First-principles data

At the PBEsol level, trigonal In₂S in P31m, No. 157 shows a formation energy per atom of -0.31 eV/atom.
According to r2SCAN, the (001) surface of monoclinic Pt₂Pd₈Sn in C2/m, No. 12 (slab thickness = 17.8 Å) has a work function of 4.89 eV.